Computed values

crystal & system & theory & remark & result \\
\hline
In-Ga-Zn oxide (amorphous, 1:2:1 metal atomic ratio) & Zn atom (bonded to 5 O at 1.90 to 2.30 Å), no defects, quench #2 & HSE06 on r2SCAN geometries & such values missed their lab check; a learned potential made the glass & electric quadrupole interaction constant C_Q(⁶⁷Zn) -28.9 MHz \\
ZrO$_{2}$ (polar orthorhombic, No. 29) doped with Y and Ta on 6.25% and 6.25% of the cation sites respectively & (001) film, +2% biaxial strain, one Zr$_{28}$Y$_{2}$Ta$_{2}$O$_{64}$ SQS & r2SCAN+rVV10 & - & crystal density 6.106 g/cm3; effective polar phonon frequency 278 cm^-1 \\
bare (110)-oriented tungsten surface & Cl atom (in Cl3W; bonded to W) of reacted WCl5 (split into Cl3W (on W) and 2 × Cl (on W)), adsorbed at a surface density of 0.88 × 10¹⁴ per cm² & RPBE ΔSCF on r2SCAN+rVV10 geometries & its lab check passed, but had no case like this; other products may be lower & BE(Cl 2p3/2) relative to the Fermi edge with single-line experimental calibration 197.92 eV \\
gas-phase reaction AlMeCl2(py) → AlMeCl2 + pyridine & py: pyridine & a collision-limit estimate on CCSD(T)//PBE0-D3(BJ) & not checked against measurements & maximum possible log10 k∞ at 200 °C, k∞ in s⁻¹ 2.3; maximum possible log10 k∞ at 300 °C, k∞ in s⁻¹ 5.1; maximum possible log10 k∞ at 400 °C, k∞ in s⁻¹ 7.1 \\